Simulation summary

## silicon (Si) on one Ti site 5.1 Å below the Si/Ti-terminated TiSi(210) surface, b < c < a setting
rev-vdW-DF2 results
remark: this method missed its lab check on pure metals
Si_Ti defect formation energy with chemical potentials from solid Si and solid Ti: 3.88 eV

## Ir-doped stepped Ru(10-15) (one dopant atom on the Ru site 2.3 Å below the surface)
RPBE on rescaled rev-vdW-DF2 geometries results
remark: the same calculation in rev-vdW-DF2 missed its lab check on pure metals
Ir_Ru defect formation energy with chemical potentials from solid Ir and solid Ru: -0.10 eV
energy change on moving the impurity to this site from an equivalent site 3.9 Å below the surface: 0.10 eV

## Sc_Si in NiSi2(111) (Si termination, depth 4.6 Å)
r2SCAN+rVV10 on rescaled rev-vdW-DF2 geometries results
remark: the same calculation in rev-vdW-DF2 missed its lab check on pure metals
Sc_Si defect formation energy with chemical potentials from solid Sc and solid Si: -0.41 eV

## Ti_Mo defect at a depth of 2.3 Å in Mo/Si-terminated tetragonal MoSi2(110)
r2SCAN+rVV10 on rescaled rev-vdW-DF2 geometries results
remark: the same calculation in rev-vdW-DF2 missed its lab check on pure metals
Ti_Mo defect formation energy with chemical potentials from solid Ti and solid Mo: 0.36 eV
energy change on moving the impurity to this site from an equivalent site 4.6 Å below the surface: -0.08 eV